Relaxed structures from a DFT study of CH3 adsorbed on Mo(321) precovered with 2.7 CH2CHCH2 per nm²

They can include metastable forms and reference structures, such as a clean host or a free molecule. Learned potentials proposed many of the starting structures, and made any amorphous part.

A slab (C10H18Mo66), relaxed in rev-vdW-DF2 with the first 30 atoms held:
94
Lattice="9.9571 0 0 -1.9914 11.1768 0 0 0 25" pbc="T T F"
Mo 0 0 6
Mo 7.966 1.863 6
Mo 5.974 3.726 6
Mo 3.983 5.588 6
Mo 1.991 7.451 6
Mo 0 9.314 6
Mo 2.987 0.532 6.841
Mo 0.996 2.395 6.841
Mo 8.961 4.258 6.841
Mo 6.97 6.121 6.841
Mo 4.978 7.983 6.841
Mo 2.987 9.846 6.841
Mo 5.974 1.065 7.683
Mo 3.983 2.927 7.683
Mo 1.991 4.79 7.683
Mo 0 6.653 7.683
Mo 7.966 8.516 7.683
Mo 5.974 10.379 7.683
Mo 8.961 1.597 8.525
Mo 6.97 3.46 8.525
Mo 4.978 5.322 8.525
Mo 2.987 7.185 8.525
Mo 0.996 9.048 8.525
Mo -0.996 10.911 8.525
Mo 3.983 0.266 9.366
Mo 1.991 2.129 9.366
Mo 0 3.992 9.366
Mo 7.966 5.854 9.366
Mo 5.974 7.717 9.366
Mo 3.983 9.58 9.366
Mo 6.997 0.792 10.219
Mo 5.002 2.665 10.21
Mo 3.01 4.524 10.209
Mo 0.998 6.412 10.223
Mo -0.978 8.247 10.219
Mo 6.974 10.117 10.237
Mo 8.016 3.163 11.05
Mo 4.011 6.909 11.038
Mo 0.028 10.613 11.04
Mo 0.037 1.302 11.064
Mo 6.021 5.045 11.061
Mo 2.02 8.764 11.079
Mo 3.021 1.845 11.898
Mo 1.015 3.709 11.854
Mo -0.973 5.606 11.917
Mo 6.987 7.449 11.898
Mo 4.986 9.303 11.889
Mo 3.015 11.156 11.853
Mo 5.982 2.385 12.732
Mo 3.996 4.232 12.731
Mo 2.038 6.047 12.724
Mo 7.984 9.781 12.755
Mo 7.982 0.535 12.867
Mo 0 7.987 12.912
Mo 0.978 1.05 13.474
Mo 9.006 3.001 13.477
Mo 7 4.759 13.47
Mo 4.973 6.651 13.484
Mo 2.974 8.511 13.502
Mo 0.993 10.441 13.552
Mo 0.11 5.301 14.233
Mo 3.917 1.635 14.287
Mo 2.047 3.482 14.292
Mo 5.966 9.11 14.31
Mo 3.934 10.947 14.273
Mo 7.765 7.172 14.403
C 8.992 1.212 14.914
C 1.034 8.625 15.055
C 0.059 7.469 15.155
C 7.935 0.215 15.334
H 0.033 0.862 15.34
H 8.785 2.199 15.442
C 6.131 5.753 15.419
H 2.078 8.263 15.358
H 5.003 5.974 15.469
H 6.253 4.652 15.601
H 0.628 6.61 15.684
C 0.695 9.922 15.68
H 6.458 10.508 15.814
H -0.742 7.757 15.89
C 6.724 0.674 16.069
H -0.335 10.002 16.053
C 3.165 2.623 16.195
H 6.677 1.749 16.285
C 6.92 6.584 16.321
C 6.608 8.003 16.291
H 5.494 8.202 16.283
H 1.437 10.3 16.392
H 2.326 3.3 16.514
H 4.079 3.1 16.591
H 2.977 1.685 16.751
H 6.457 0.046 16.933
H 7.114 8.627 17.038
H 7.543 6.134 17.101

A slab (C10H18Mo66), relaxed in rev-vdW-DF2 with the first 30 atoms held:
94
Lattice="9.9571 0 0 -1.9914 11.1768 0 0 0 25" pbc="T T F"
Mo 0 0 6
Mo 7.966 1.863 6
Mo 5.974 3.726 6
Mo 3.983 5.588 6
Mo 1.991 7.451 6
Mo 0 9.314 6
Mo 2.987 0.532 6.841
Mo 0.996 2.395 6.841
Mo 8.961 4.258 6.841
Mo 6.97 6.121 6.841
Mo 4.978 7.983 6.841
Mo 2.987 9.846 6.841
Mo 5.974 1.065 7.683
Mo 3.983 2.927 7.683
Mo 1.991 4.79 7.683
Mo 0 6.653 7.683
Mo 7.966 8.516 7.683
Mo 5.974 10.379 7.683
Mo 8.961 1.597 8.525
Mo 6.97 3.46 8.525
Mo 4.978 5.322 8.525
Mo 2.987 7.185 8.525
Mo 0.996 9.048 8.525
Mo -0.996 10.911 8.525
Mo 3.983 0.266 9.366
Mo 1.991 2.129 9.366
Mo 0 3.992 9.366
Mo 7.966 5.854 9.366
Mo 5.974 7.717 9.366
Mo 3.983 9.58 9.366
Mo 6.985 0.81 10.209
Mo 4.998 2.672 10.219
Mo 2.992 4.544 10.238
Mo 1.02 6.384 10.217
Mo -0.979 8.249 10.222
Mo 6.988 10.119 10.212
Mo 0.038 1.317 11.035
Mo 6.001 5.049 11.045
Mo 2.026 8.748 11.031
Mo 8.003 3.18 11.072
Mo 4.014 6.902 11.085
Mo 0.029 10.623 11.053
Mo 4.973 0.002 11.861
Mo 2.995 1.858 11.878
Mo 0.995 3.736 11.914
Mo -0.975 5.596 11.898
Mo 6.976 7.445 11.872
Mo 5.003 9.319 11.901
Mo 7.967 0.533 12.739
Mo 7.955 9.825 12.748
Mo 5.984 2.359 12.76
Mo 4.041 4.182 12.751
Mo 0.015 7.962 12.754
Mo 2.007 6.111 12.909
Mo 1.012 10.371 13.447
Mo 1.01 1.042 13.498
Mo 9.006 2.909 13.475
Mo 6.973 4.812 13.492
Mo 4.983 6.67 13.5
Mo 3.014 8.601 13.533
Mo 3.91 1.55 14.319
Mo 2.058 3.505 14.291
Mo 7.918 7.282 14.293
Mo 6.01 9.082 14.269
Mo 4.026 10.923 14.319
Mo -0.182 5.322 14.397
C 3.029 6.838 15.053
C 2.032 5.7 15.158
C 8.14 3.955 15.44
H 4.061 6.473 15.379
C 2.225 0.156 15.457
H 1.121 0.46 15.535
H 7.01 4.169 15.48
H 8.265 2.863 15.648
H 2.619 4.85 15.652
C 2.678 8.137 15.662
H 0.287 10.25 15.706
H 1.254 5.987 15.911
H 1.639 8.21 16.01
C 5.347 10.47 16.086
C 2.834 2.422 16.231
C 8.619 6.237 16.242
H 7.5 6.444 16.238
H 7.618 0.345 16.287
C 3.097 0.996 16.282
H 1.72 2.651 16.264
C 8.921 4.815 16.328
H 6.311 9.914 16.276
H 3.397 8.52 16.392
H 3.387 3.045 16.943
H 4.653 10.122 16.873
H -0.835 6.896 16.962
H 3.727 0.547 17.055
H -0.428 4.389 17.132

A slab (C10H18Mo66), relaxed in rev-vdW-DF2 with the first 30 atoms held:
94
Lattice="9.9571 0 0 -1.9914 11.1768 0 0 0 25" pbc="T T F"
Mo 0 0 6
Mo 7.966 1.863 6
Mo 5.974 3.726 6
Mo 3.983 5.588 6
Mo 1.991 7.451 6
Mo 0 9.314 6
Mo 2.987 0.532 6.841
Mo 0.996 2.395 6.841
Mo 8.961 4.258 6.841
Mo 6.97 6.121 6.841
Mo 4.978 7.983 6.841
Mo 2.987 9.846 6.841
Mo 5.974 1.065 7.683
Mo 3.983 2.927 7.683
Mo 1.991 4.79 7.683
Mo 0 6.653 7.683
Mo 7.966 8.516 7.683
Mo 5.974 10.379 7.683
Mo 8.961 1.597 8.525
Mo 6.97 3.46 8.525
Mo 4.978 5.322 8.525
Mo 2.987 7.185 8.525
Mo 0.996 9.048 8.525
Mo -0.996 10.911 8.525
Mo 3.983 0.266 9.366
Mo 1.991 2.129 9.366
Mo 0 3.992 9.366
Mo 7.966 5.854 9.366
Mo 5.974 7.717 9.366
Mo 3.983 9.58 9.366
Mo 6.983 0.793 10.218
Mo 4.995 2.662 10.228
Mo 3.007 4.525 10.22
Mo 1.016 6.395 10.218
Mo -0.977 8.26 10.212
Mo 6.989 10.12 10.222
Mo 0.025 1.319 11.031
Mo 6.005 5.048 11.032
Mo 2.022 8.779 11.048
Mo 7.999 3.168 11.062
Mo 4.016 6.895 11.069
Mo 0.038 10.627 11.075
Mo 4.97 0.006 11.933
Mo 2.984 1.873 11.896
Mo 0.989 3.73 11.885
Mo -0.994 5.594 11.873
Mo 6.965 7.46 11.883
Mo 4.976 9.311 11.889
Mo 5.98 2.388 12.718
Mo 1.997 6.109 12.743
Mo 7.966 9.831 12.748
Mo 7.97 0.502 12.768
Mo 4.006 4.221 12.775
Mo 0.027 7.966 12.751
Mo 1.009 1.074 13.491
Mo 8.985 2.924 13.459
Mo 7.002 4.8 13.487
Mo 5.01 6.633 13.459
Mo 3.02 8.526 13.508
Mo 1.021 10.376 13.498
Mo 1.978 3.534 14.282
Mo -0.094 5.321 14.322
Mo 7.967 7.267 14.274
Mo 5.877 9.04 14.341
Mo 3.978 11.037 14.368
Mo 3.84 1.562 14.458
C 4.23 7.628 15.448
C 2.076 0.215 15.471
H 0.948 0.452 15.457
C 8.235 3.99 15.477
H 7.123 4.266 15.54
H 3.12 7.905 15.537
H 8.335 2.915 15.744
H 4.312 6.535 15.661
H 0.177 10.312 15.724
H 6.795 1.557 15.789
C 5.696 1.489 15.941
H 5.381 2.556 15.889
H 1.461 2.747 16.201
C 8.791 6.289 16.202
C 2.574 2.515 16.258
C 9.073 4.866 16.301
H 7.675 6.502 16.259
C 5.091 8.457 16.294
C 4.814 9.879 16.252
H 3.701 10.076 16.282
C 2.829 1.093 16.353
H -0.613 6.957 16.874
H 5.495 1.105 16.953
H 3.071 3.161 16.993
H 5.347 10.517 16.966
H -0.244 4.45 17.084
H 5.724 8.004 17.061
H 3.434 0.669 17.158

A slab (C10H18Mo66), relaxed in rev-vdW-DF2 with the first 30 atoms held:
94
Lattice="9.9571 0 0 -1.9914 11.1768 0 0 0 25" pbc="T T F"
Mo 0 0 6
Mo 7.966 1.863 6
Mo 5.974 3.726 6
Mo 3.983 5.588 6
Mo 1.991 7.451 6
Mo 0 9.314 6
Mo 2.987 0.532 6.841
Mo 0.996 2.395 6.841
Mo 8.961 4.258 6.841
Mo 6.97 6.121 6.841
Mo 4.978 7.983 6.841
Mo 2.987 9.846 6.841
Mo 5.974 1.065 7.683
Mo 3.983 2.927 7.683
Mo 1.991 4.79 7.683
Mo 0 6.653 7.683
Mo 7.966 8.516 7.683
Mo 5.974 10.379 7.683
Mo 8.961 1.597 8.525
Mo 6.97 3.46 8.525
Mo 4.978 5.322 8.525
Mo 2.987 7.185 8.525
Mo 0.996 9.048 8.525
Mo -0.996 10.911 8.525
Mo 3.983 0.266 9.366
Mo 1.991 2.129 9.366
Mo 0 3.992 9.366
Mo 7.966 5.854 9.366
Mo 5.974 7.717 9.366
Mo 3.983 9.58 9.366
Mo 6.992 0.801 10.214
Mo 4.997 2.675 10.203
Mo 2.991 4.541 10.216
Mo 1.019 6.389 10.214
Mo -0.984 8.26 10.234
Mo 6.991 10.115 10.229
Mo 6.006 5.05 11.037
Mo 0.052 1.308 11.062
Mo 8.007 3.181 11.064
Mo 4.018 6.898 11.066
Mo 2.028 8.758 11.065
Mo 0.034 10.629 11.065
Mo 4.993 0.021 11.835
Mo 2.994 1.857 11.877
Mo 1.008 3.743 11.874
Mo -0.971 5.595 11.89
Mo 6.984 7.45 11.874
Mo 5.003 9.31 11.908
Mo 5.982 2.356 12.739
Mo 4.011 4.188 12.729
Mo 7.977 0.514 12.773
Mo 0.004 7.921 12.751
Mo 7.98 9.817 12.824
Mo 2.015 6.103 12.878
Mo 1.052 1.136 13.502
Mo 9.017 2.905 13.457
Mo 6.957 4.818 13.481
Mo 4.951 6.649 13.494
Mo 2.948 8.602 13.461
Mo 1.01 10.374 13.473
Mo 4.07 1.588 14.276
Mo 2.094 3.485 14.283
Mo 7.883 7.229 14.294
Mo 5.918 9.021 14.286
Mo -0.19 5.307 14.396
Mo 4.035 10.944 14.355
C 3.006 6.757 14.898
C -0.798 10.613 15.005
H -1.606 9.837 15.134
C 2.066 5.654 15.34
C 8.14 3.918 15.433
H 4.03 6.523 15.356
H 2.686 7.723 15.405
H 7.011 4.133 15.47
H 0.109 10.141 15.479
H 8.273 2.826 15.629
H 0.906 0.289 15.672
H 1.153 6.107 15.813
C 2.595 4.511 16.125
C 8.603 6.192 16.241
H 7.482 6.386 16.24
C 5.271 0.838 16.294
C 8.921 4.774 16.32
C 4.967 10.103 16.305
C 6.633 0.343 16.372
H 7.452 1.064 16.41
H 3.657 4.562 16.397
H 5.181 1.922 16.498
H 6.026 9.88 16.547
H 4.491 0.25 16.799
H 4.285 9.397 16.8
H 1.955 4.2 16.962
H -0.858 6.858 16.96
H -0.421 4.349 17.118

A slab (C10H18Mo66), relaxed in rev-vdW-DF2 with the first 30 atoms held:
94
Lattice="9.9571 0 0 -1.9914 11.1768 0 0 0 25" pbc="T T F"
Mo 0 0 6
Mo 7.966 1.863 6
Mo 5.974 3.726 6
Mo 3.983 5.588 6
Mo 1.991 7.451 6
Mo 0 9.314 6
Mo 2.987 0.532 6.841
Mo 0.996 2.395 6.841
Mo 8.961 4.258 6.841
Mo 6.97 6.121 6.841
Mo 4.978 7.983 6.841
Mo 2.987 9.846 6.841
Mo 5.974 1.065 7.683
Mo 3.983 2.927 7.683
Mo 1.991 4.79 7.683
Mo 0 6.653 7.683
Mo 7.966 8.516 7.683
Mo 5.974 10.379 7.683
Mo 8.961 1.597 8.525
Mo 6.97 3.46 8.525
Mo 4.978 5.322 8.525
Mo 2.987 7.185 8.525
Mo 0.996 9.048 8.525
Mo -0.996 10.911 8.525
Mo 3.983 0.266 9.366
Mo 1.991 2.129 9.366
Mo 0 3.992 9.366
Mo 7.966 5.854 9.366
Mo 5.974 7.717 9.366
Mo 3.983 9.58 9.366
Mo 6.987 0.79 10.226
Mo 5 2.665 10.209
Mo 3.001 4.536 10.204
Mo 1.011 6.405 10.218
Mo -0.986 8.27 10.23
Mo 6.992 10.112 10.227
Mo 6.005 5.046 11.028
Mo 0.04 1.306 11.059
Mo 8.001 3.165 11.059
Mo 4.01 6.902 11.064
Mo 2.023 8.786 11.059
Mo 0.043 10.627 11.079
Mo 2.983 1.87 11.847
Mo 5.002 0.013 11.909
Mo 0.988 3.752 11.864
Mo -0.993 5.589 11.871
Mo 6.965 7.457 11.887
Mo 4.994 9.317 11.899
Mo 5.98 2.372 12.733
Mo 3.984 4.221 12.74
Mo 1.983 6.104 12.747
Mo 7.987 0.504 12.781
Mo 0.024 7.915 12.753
Mo 7.992 9.833 12.845
Mo 1.047 1.16 13.486
Mo 8.976 2.909 13.462
Mo 6.988 4.807 13.483
Mo 4.981 6.62 13.453
Mo 2.996 8.544 13.499
Mo 1.019 10.43 13.515
Mo 2.02 3.467 14.27
Mo -0.099 5.293 14.323
Mo 7.944 7.189 14.288
Mo 3.99 1.594 14.372
Mo 5.846 8.967 14.354
Mo 3.992 11.013 14.354
C -0.86 10.614 14.945
H -1.699 9.832 15.008
C 4.165 7.583 15.443
H 0.016 10.1 15.44
C 8.229 3.939 15.479
H 7.125 4.24 15.537
H 3.059 7.874 15.525
H 0.8 0.243 15.645
H 4.231 6.487 15.645
H 8.3 2.856 15.729
H 5.836 2.546 16.191
C 3.096 2.818 16.245
C 8.792 6.226 16.216
C 5.301 1.594 16.277
C 9.081 4.802 16.302
H 7.676 6.436 16.291
C 5.038 8.392 16.294
C 4.781 9.818 16.253
H 3.669 10.019 16.276
H 3.569 3.803 16.407
C 3.894 1.653 16.577
H 2.063 2.768 16.642
H 5.887 0.841 16.808
H -0.608 6.893 16.884
H 3.4 0.784 17.02
H 5.323 10.44 16.977
H -0.243 4.377 17.085
H 5.652 7.925 17.069
